Crystal & Case & Functional & Remark & Result \\
\hline
tetragonal (P42/nmc) Hf0.25Zr0.75O2 with uncompensated O vacancies on 4.69% of the O sites & stress-free, one quasi-random Zr24Hf8O61 cell & r2SCAN+rVV10 & - & ECN of Hf 6.6; mean bond distance of Hf to its bonded neighbours 2.138 Å; ECN of Zr 6.4; mean bond distance of Zr to its bonded neighbours 2.156 Å; ECN of O 3.4; mean bond distance of O to its bonded neighbours 2.150 Å \\
perovskite SrHfO3 with 1 Mg for Hf and 1 O vacancy in 8 formula units & lowest arrangement found, stress-free, space group P1 & r2SCAN+rVV10 & not checked against measurements & ECoN(Hf) 5.8; Δr_max(Hf) from the ideal site 0.17 Å; average Mg–ligand bond length 2.027 Å; minimum bond length around Mg 1.952 Å; ECoN(Mg) 4.9; Δr_max(Mg) from the ideal site 0.12 Å \\